First-principles data

Crystal  Space group  Functional  Remark  Result  lab value
triclinic CdAgCuGeS$_2$Te$_2$  No. 1  DD-r2SCANH  -  theoretical E$_g$ 1.0 eV  -
chalcopyrite cadmium tin diarsenide  -  DFT (r2SCAN)  doubtful: two programs disagree under PBEsol  ΔE$_f$ -0.2 eV atom⁻¹  formation enthalpy -60.7 kJ/mol
monoclinic TlNaK$_2$I$_4$  No. 10  PET-OMat-S (machine-learned potential)  -  atomic volume 43 Å3/atom  -
orthorhombic AlAgSc$_2$  No. 63  hybrid DFT (HSE06)  -  density of states within about 0.2 eV of the Fermi energy 0.508 states/eV per atom  -